DFT results

According to DFT (PBEsol), Cd substituting for Mg in Li2Mg2BiAs in P-4m2 (1 in 8) has a ΔE_sub of 0.7 eV. According to DFT (r2SCAN), Cl-site Se in FrCdCl3 in P6_3/mmc (1 out of 18) has a ΔE_sub of 2.7 eV. According to MACE-MPA-0 (machine-learned potential), Co-site Cu in CoAlSi in F-43m (1 out of 8) has a ΔE_sub of 0.5 eV. According to DFT (r2SCAN), Cu-site Au (next to 7 La and 2 Ru) in La4RuCu3 in Pmm2 (1 out of 12) has a ΔE_sub of -1.4 eV. According to PET-OMAD-S (machine-learned potential), Cl substituting for S in CuIn2AsS2 in I-4m2 (1 in 10) has a ΔE_sub of 0.2 eV. According to r²SCAN+rVV10, Al substituting for Zn (site 3 of 6) in Zn6SeTe5 in Cm (1 in 18) (remark: doubtful) has a ΔE_sub of 1.2 eV. At the DFT (PBEsol) level, Mo-site Na in TaMoN in P4/nmm (1 out of 8) shows a ΔE_sub of 4.1 eV. According to DFT (r2SCAN), Mg-site Bi in chalcopyrite MgGeP2 (1 out of 10) has a ΔE_sub of 3.4 eV. According to N12, Hf at a substitutional site in rhombohedral Sb in R-3m (1 out of 54) has a ΔE_sub of 0.6 eV. According to DFT (r2SCAN), Hf substituting for Zr in ZrAgCu in P-6m2 (1 in 12) has a ΔE_sub of 0.2 eV. At the DFT (PBEsol) level, Ga-site Zn (5-fold site) in ScPdGa4 in P2_1/m (1 out of 16) shows a ΔE_sub of 0.2 eV. At the MACE-MPA-0 (machine-learned potential) level, Ni-site Au (12-fold site) in ZrNi12 in C2/m (1 out of 24) shows a ΔE_sub of 0.6 eV.